First-principles data

## dissociative electron attachment to the pyridine complex TiCl4(C5H5N) in the gas phase yielding TiCl3(C5H5N)⁻ and a neutral Cl atom, py: pyridine
ωB97M-V//ωB97X-D3(BJ) results
remark: not checked against measurements
thermochemical threshold energy at 0 K: 1.27 eV

## (101) surface of α-cristobalite SiO2 with 4.9 Q³ silanols/nm², band of the antisymmetric deformation of CH3 bonded to C (2 modes per cell) at the reacting site after the step O-MoCl4* + AlEt3 → O-MoEtCl3* + AlEt2Cl (earlier: MoCl5 binds at O-H and loses Cl as HCl), 1.6 nm² cell
rev-vdW-DF2 results
remark: such values missed their lab check in r2SCAN+rVV10; the product may have lower forms
harmonic wavenumber (intensity-weighted mean): 1429 cm-1

## GaN, Mn_Ga, charge +1, spin 3/2, about Cs symmetry, nucleus: Ga with 4 N at 1.93 to 2.00 Å, 3.16 Å from the atom with the most spin, mean of 2 alike
HSE06 hybrid DFT results
quadrupole coupling eQVzz/h of ⁶⁹Ga: 16.0 MHz
field-gradient asymmetry η: 0.20
net spin on the atom (in its Voronoi cell): 0.004 electrons
net s spin on the atom (in its PAW sphere): 0.002 electrons
net p spin on the atom (in its PAW sphere): 0.002 electrons

## diamond-cubic Ge in Fd-3m, Sb on Ge's site next to a vacancy of Ge, at the measured lattice, charge -2, spin 1/2, about Cs symmetry, nucleus: Ge with 4 Ge at 2.45 to 2.49 Å, 4.3 Å from the atom with the most spin, mean of 2 alike
HSE06 hybrid DFT results
remark: probably depends on the cell's size
net spin on the atom (in its Voronoi cell): 0.035 electrons
net s spin on the atom (in its PAW sphere): 0.003 electrons
net p spin on the atom (in its PAW sphere): 0.019 electrons
net d spin on the atom (in its PAW sphere): 0.001 electrons